Simulation summary

reaction TiI₄(gas) + 2 SiH₄(gas) ⟶ TiSi₂(solid) + 2 H₂(gas) + 4 HI(gas) by r2SCAN+rVV10//rev-vdW-DF2 (remark: this method missed its lab check, putting depositions too far uphill) → reaction energy from total electronic energies 2.73 eV, reaction free energy ΔG(T = 200 °C, pi = 1 bar for each gas) 0.89 eV, reaction free energy ΔG(T = 300 °C, pi = 1 bar for each gas) 0.55 eV, reaction free energy ΔG(T = 400 °C, pi = 1 bar for each gas) 0.20 eV
reaction AuCl(PF₃)⁺(g) → AuCl(g) + PF₃⁺(g) by ωB97M-V//ωB97X-D3(BJ) (remark: not checked against measurements) → energy of dissociation at 0 K 3.38 eV
gas-phase dissociative electron attachment e⁻ + MoOCl(NMe2) → MoO(NMe2)⁻ + Cl by CCSD(T)//ωB97X-D3(BJ) (remark: not checked against measurements; some of this molecule's thresholds have a large triples correction; a ground state's spin is unsure) → 0 K thermochemical threshold energy 3.57 eV
bare Mo(110), (dimethylamino)dimethyl(3,3,3-trifluoropropyl)silane adsorbed, 1.12 nm² cell by transition-state theory on rev-vdW-DF2//r2SCAN+rVV10 (remark: this method missed its lab check on desorption) → Arrhenius activation energy of molecular desorption at 250 °C 1.18 eV, lg(k_des/s⁻¹), molecular desorption, T = 150 °C 5.8, lg(k_des/s⁻¹), molecular desorption, T = 250 °C 8.5, lg(k_des/s⁻¹), molecular desorption, T = 350 °C 10.3, lg(k_des/s⁻¹), molecular desorption, T = 450 °C 11.6